| Compound | Symmetry | Case | Method | Remark | Result |
|---|---|---|---|---|---|
| reaction TiCl4(CO)(g) → TiCl3(CO)(g) + Cl(g) | - | - | ωB97M-V//ωB97X-D3(BJ) | not checked against measurements | bond cleavage energy at 0 K 3.13 eV |
| sublimation 2 Sm(C2H12B2N)3(s) → Sm2B12C12H72N6(g) (C2H12B2N has SMILES [BH3-][N+]([BH3-])(C)C) | - | chain structure, space group P21/c, 4 formula units per primitive cell | r²SCAN-D4//rev-vdW-DF2 | the same calculation in rev-vdW-DF2 missed its lab check on differences between like compounds | sublimation energy at 0 K without ZPE 173.4 kJ mol⁻¹; sublimation enthalpy at 298 K, estimated as the static lattice energy magnitude minus 2RT 168.4 kJ mol⁻¹ |
| cyclic fragment cyclo[CH(SiH)CHCHCHCH] on the Si-terminated IrSi(011) slab (cell axes b < a < c) | - | - | RPBE//rev-vdW-DF2 | the same calculation in rev-vdW-DF2 missed its lab check | formation energy relative to SiH4(g), CH4(g) and H2(g) 5.64 eV |
| Si on an outer site of N in free-standing monolayer MoSi2N4 | - | - | HSE06 | such sites, shapes and spins missed their lab check | N_↑ − N_↓ (q = -1) 0.0 Bohr magnetons |
| AlMe3 adsorbed on AlN(0001), with three F for every four top Al atoms | - | coverage 1.00 per nm², intact | rev-vdW-DF2//r²SCAN+rVV10 | not checked against measurements; the slab has an unscreened polarization field; a bond of the surface opens | adsorption energy with respect to half a free trimethylaluminium dimer -2.42 eV |
| amorphous In-Zn oxide (In:Zn = 1:3) | - | O atom (neighbours Zn at 1.94 Å (which has 4 O), Zn at 1.94 Å (3 O), Zn at 1.99 Å (4 O), In at 2.13 Å (5 O); 3.09 Å from the defect) at an O vacancy holding one H (charge -1; as H on metal; the missing O was bonded to 1 In and 3 Zn; nearest metals Zn at 1.5 Å, Zn at 1.8 Å, In at 2.0 Å, Zn at 2.5 Å and Zn at 3.1 Å) | r2SCAN | such values missed their lab check; a learned potential made the glass; it may ionize in a larger cell; metals trap two of the electrons, and in HSE06 such forms are almost never as stable as charge +1 | oxygen-17 quadrupolar coupling C_Q -1.82 MHz; electric field gradient asymmetry parameter 0.43 |
| low-density amorphous structure of InGaZnO4 at 4.75 grams per cubic centimetre | - | Zn atom (bonded to 4 O; 2.81 Å from the defect) at an O vacancy (charge +2; the missing O was bonded to 2 In and 1 Zn; nearest metals Zn at 2.4 Å, Zn at 2.8 Å, In at 2.9 Å, Ga at 3.9 Å and Zn at 4.0 Å) | HSE06 on r²SCAN geometries | such values missed their lab check; a learned potential made the glass; includes a lasting rearrangement of the glass | C_Q(⁶⁷Zn) 25.1 MHz |
| iridium (111) surface, bare before adsorption, with 3.9 × 10¹⁴ I atoms/cm² adsorbed | - | 0.76 nm² cell | r²SCAN+rVV10 | - | average Bader charge of added I at an fcc hollow site, bonded to 3 Ir -0.04 e; avg. I-Ir bond length (fcc hollow, added I bonded to 3 Ir) 2.731 Å |
| interstitial B at the coincidence interface of C54 TiSi2(001) with Ta-terminated WC-type TaN(0001) | - | one solute atom per 1.38 nm², matched at 7:19 surface cells, rotated by 4.2°, TaN strained by -1.2% and -1.8%, with a the shortest axis and c the longest | r2SCAN | not checked against measurements; an idealized interface, with no sites tried inside the TaN; the host has moments that may be an artifact; the conductor would break within itself first | bulk-to-free-surface segregation energy of an interstitial solute, bulk TiSi2 to TaN fracture surface (negative ⇒ segregation favoured) -0.57 eV |
| P42/nmc tetragonal ZrO2 containing 3.12% cerium on the metal sites | - | stress-free, one quasi-random Zr31CeO64 cell | LDA | the same calculation in r2SCAN+rVV10 missed its lab check | energy referenced to the polar Pca21 structure 2.8 meV per formula unit |
| quartz (silica) | P3_221 | complex formed by an O vacancy and S at the O position, charge 0, atom: O with 2 Si at 1.61 to 1.62 Å, 3.2 Å from the defect | r²SCAN ΔSCF | such values missed their lab check | O 1s core-level binding energy shift from the defect-free crystal 0.02 eV; O 1s initial-state CLS vs. defect-free bulk 0.18 eV; core-hole screening component of the oxygen 1s XPS chemical shift vs. the defect-free crystal -0.16 eV |
| Si (001) (2×1 phase, H-capped elsewhere) | - | band of the symmetric Si-H stretch of SiH3 bonded to Ge (one mode per cell) at the reacting site after the step SiH4(g) → SiH3* + H* (at the two atoms of one dimer (bare Si and bare Ge)), 2.4 nm² cell | PBEsol | the product may have lower forms | harmonic vibrational frequency 2131 cm⁻¹ |